DFT results

- Hg3Te2S (Imm2): r²SCAN+rVV10 enthalpy of formation -0.16 eV/atom